DFT results

atomic N adsorbed on α-quartz SiO2(0001) with 9.7 geminal silanols per nm², coverage 0.70 per nm² / r2SCAN+rVV10 (remark: at best metastable, as a reacted form is lower in r2SCAN+rVV10) / shortest adsorbate-surface N(ads)···Si(surf) contact (non-bonded) 3.46 Å